First-principles data

## alpha-Al2O3 [R-3c], La on Al's site, charge +2, spin 1, about C1 symmetry
PBEsol on HSE06 geometries results
total spin population on the Al atoms: -0.01 electrons
total spin population on the La atoms: 0.07 electrons
total spin population on the O atoms: 1.94 electrons

## isolated system of one neutral boron atom and one neutral yttrium atom, unrestricted formalism, lowest electronic state obtained
scalar-relativistic r2SCAN results
⟨S²⟩(R = 0.9 Å): 0.00
⟨S²⟩(R = 1 Å): 0.00
⟨S²⟩(R = 1.1 Å): 0.00
⟨S²⟩(R = 1.2 Å): 0.00
⟨S²⟩(R = 1.3 Å): 0.00
⟨S²⟩(R = 1.4 Å): 0.00

## niobium disilicide [P6222], Ti substituting for Si
r²SCAN results
remark: not checked against measurements
formation energy relative to the most stable Ti site in the extreme Nb-rich limit, where a native defect has zero formation energy: 0.00 eV
formation energy relative to the most stable Ti site in the extreme Si-rich limit, where a native defect has zero formation energy: 5.78 eV
E_f − E_f,min for Ti sites at mid-range chemical potentials: 2.37 eV

## polar Pca2₁ phase of HfO2 with 3.12 cat.% Mg and compensating vacancies on 1.56% of O sites, uniform switching with polar-spacer interchange, (111) film, ε_biax = -1%, one quasirandom Hf31MgO63 cell
HSE06 on r2SCAN+rVV10 geometries results
remark: another path to the same state is lower
calculated band gap (at the transition state): 5.7 eV

## Mg_Zn substitutional defect at the 180° DW on (10-10) in wz-ZnO, zigzag IDB* wall, defect charge q = 0, A_wall = 101 Å² per defect
r2SCAN+rVV10 results
minimum Mg bond length at the lowest-energy domain-wall site: 1.94 Å
Bader atomic charge of Mg in the minimum-energy configuration at the domain wall: 1.74 e
shortest bond length of Mg in the energetically favored domain: 1.95 Å
q_Bader(Mg) in the preferred domain: 1.74 e

## amorphous SiO2 with a surface OH density of 4.1 nm⁻², band of the Si-O stretch of OH bonded to Si (mixed with the motion of the slab's own bonds; the lower in wavenumber of 2 such; one mode per cell) at the reacting site before the step O-H* + SiH2I2 → O-SiH2I* + HI, A_cell = 1.5 nm²
GGA-PBEsol results
remark: one small patch, and a learned potential made the glass
⟨d⟩ of the stretching bonds: 1.646 Å

## CoCl(ads) on CoSi2(110) with Co/Si termination
optB88-vdW//rev-vdW-DF2 results
remark: the same calculation in rev-vdW-DF2 missed its lab check
formation energy, ΔE_form, using solid Co, HCl gas and H2 gas as references: -1.66 eV

## CaPd5 [P6/mmm], at the r2SCAN equilibrium geometry
LAK + Boltzmann transport with a constant mean free path results
remark: not checked against measurements
[ρ(B) − ρ(0)]/ρ(0) (orbital, B ⊥ J, mean of three axes, Bλ = 100 T nm): 2.1 %
[ρ(B) − ρ(0)]/ρ(0) (orbital, B ⊥ J, mean of three axes, Bλ = 1000 T nm): 43 %
orbital magnetoresistance with field parallel to current (average of three axes, B times mean free path = 100 T nm): 1.0 %
orbital magnetoresistance with field parallel to current (average of three axes, B times mean free path = 1000 T nm): 17 %

## HCl/GaN(0001) with NH2 and NH3 on the top-layer Ga atoms in a 3:1 ratio, coverage 0.95 per nm², reacted: split into Cl (unbound) and H (on N), 1 Cl-H bond opened
HSE06-D3//r2SCAN+rVV10 results
remark: not checked against measurements; the slab has an unscreened polarization field; other products may be lower
reactive adsorption energy from the gas (negative if exothermic): -1.24 eV

## Ru(0001), with a quarter layer of O in hcp hollows (2×2), O atom (bonded to O, and to 2 Ru of the surface) of intact adsorbed O2, coverage 0.99 per nm²
RPBE ΔSCF on r2SCAN+rVV10 geometries results
remark: not checked against measurements; at best metastable, as a reacted form is lower
O 1s BE shift from O with 2 bonded H neighbors in H2O vapor (WF of the adsorbate-free surface added): -3.64 eV

## amorphous Si3N4 with 4.3 NH2 and 4.3 NH per nm², reaction NH2* + CF3C2H4SH → C3H4F3S* + NH3, 1.16 nm² cell
rev-vdW-DF2//r2SCAN+rVV10 results
remark: not checked against measurements; its edge-sharing tetrahedra may be unusually reactive; one patch of a glass that a learned potential made; the slab has a lower form
E(adsorbed products) − E(separated reactants): -0.86 eV
ΔE, separated reactants → separated products: -0.35 eV
energy required to desorb the gaseous product: 0.51 eV

## gaseous TiF2(OH)2, name: difluorodihydroxotitanium
ωB97X-D3(BJ) results
stockholder (Hirshfeld) charge on Ti: 0.76 e
partial charge per F atom (Hirshfeld): -0.24 e
q_Hirshfeld per OH ligand: -0.14 e

## gaseous GeI⁻, triplet, anion of: iodogermylidyne radical
r2SCAN-D4//ωB97X-D3(BJ) results
remark: the singlet is spin-contaminated, so the true gap is probably about twice this
electronic energy of the singlet state with respect to the triplet state: 0.21 eV

## 3-layer stack of MoSi2N4 in AbBcBbA BcCaCcB AbBcBbA stacking, stacking order: bottom → top, anions: uppercase
rev-vdW-DF2 with spin-orbit coupling results
remark: not checked against measurements
electrostatic potential offset of layer 2 relative to layer 1 (averaged over each layer's atoms, layers labelled from the bottom): 133.6 mV
electrostatic potential offset of layer 3 relative to layer 2 (averaged over each layer's atoms, layers labelled from the bottom): -133.6 mV

## 2H-molybdenum ditelluride, interstitial F
r2SCAN+rVV10 with HSE06 band edges results
remark: a lower state may be missing
(+/-) charge transition level above the VBM: 0.21 eV
(+/-) charge transition level below the CBM: 0.98 eV

## non-crystalline Ga-Zn oxide of metal composition Ga:Zn = 1:1, O atom (bonded to 1 Ga and 3 Zn; 3.50 Å from the defect) at an O vacancy (charge 0; the missing O was bonded to 2 Ga and 2 Zn; nearest metals Zn at 1.7 Å, Ga at 1.8 Å, Ga at 1.8 Å, Zn at 2.6 Å and Zn at 3.1 Å)
r²SCAN results
remark: such values missed their lab check; a learned potential made the glass
C_Q(¹⁷O): 2.12 MHz
EFG tensor asymmetry: 0.09

## Ru substituting for Al at the coincidence interface of RuAl(110) with Ta-terminated WC-type TaN(0001), 1.51 nm² per antisite atom, 6:10 surface unit cells, rotation angle 24.7°, misfit strains of 1.6% and -0.5% taken up by TaN
RPBE results
remark: the same calculation in r2SCAN missed its lab check; an idealized interface, with no sites tried inside the TaN; the conductor would break within itself first
Rice–Wang strengthening energy per antisite atom on the RuAl fracture surface (positive if strengthening, negative if embrittling): 0.79 eV

## the gas-phase dissociative electron attachment e⁻ + SiFCl2I → SiFCl2⁻ + I
r2SCAN-D4//ωB97X-D3(BJ) results
remark: not checked against measurements
0 K thermochemical threshold energy: 0.52 eV

## dimolybdenum nitride [I41/amd], freestanding nanowire (growth direction [001], diameter 0.59 nm), Mo12N6 per period, 18 atoms in total
PBEsol on rescaled r2SCAN geometries results
remark: this method missed its lab check on elements' work functions; counted from a Fermi level inside its gap
Φ: 3.76 eV

## TiF4 adsorbed on the hydroxylated monoclinic ZrO2 (-111) surface (4.5 bridging OH/nm²), non-dissociative adsorption, θ = 0.75 nm⁻²
HSE06-D3//r2SCAN+rVV10 results
remark: not checked against measurements; a bond of the surface opens
adsorption energy, defined as E(adsorbate/surface) − E(surface) − E(free adsorbate): -3.23 eV

## the reaction AlH(N(CH3)2)2* → AlH(N(CH3)2)* + N(CH3)2* on Al/Ni-terminated NiAl(110)
rev-vdW-DF2 results
remark: this method missed its lab check
ETS − EIS, with the adsorbed reactant as initial state: 1.18 eV
TS energy vs. gas-phase reactant: -1.49 eV

## wet-etch reaction in which aqueous F⁻ breaks the Si-Si bond of silicon modeled as a Si(OH)3-SiH2OH cluster, associative pathway, 3 additional explicit waters, etchant concentration 1 mol/L
r2SCAN-D4/SMD//B3LYP-D4 results
remark: this method missed its lab check; a lower path may exist
maximum Gibbs energy rise from the reactants or any minimum to a later transition state at 25 °C: 60.1 kJ/mol
base-10 logarithm of the per-bond Eyring rate in s⁻¹ at 25 °C and an etchant concentration of 1 mol L⁻¹: 2.3

## the aqueous conversion of [Zr(C2H5O2)(OH)3(H2O)] (distorted octahedral, singlet, ligand bound by 1 alcohol O and 1 alcohol OH, protonated at coordinated alcohol O) to [Zr(C2H6O2)(OH)4(H2O)] (octahedral, singlet, ligand bound by 1 alcohol OH, protonated at alcohol O and coordinated alcohol O), balanced by liquid water; ligand, in any protonation state: ethylene glycol
PBE0-D3(BJ)/SMD//B3LYP-D4 with no outer waters results
remark: not checked against measurements
change in standard Gibbs free energy at 25 °C: 15.6 kJ/mol

## a-HfO2 (6.7 OH/nm²), Ga atom (bonded to 3 C, and to O of the surface) of intact adsorbed GaEt3, adsorbed at an areal density of 0.84/nm²
r2SCAN ΔSCF on r2SCAN+rVV10 geometries results
remark: its lab check passed, but had no case like this; one small patch, and a learned potential made the glass; its calibration, in a metal, may not carry over
binding energy Eb of the gallium 2p3/2 level with respect to the vacuum level of the surface without adsorbates (calibrated to one measured line): 1120.29 eV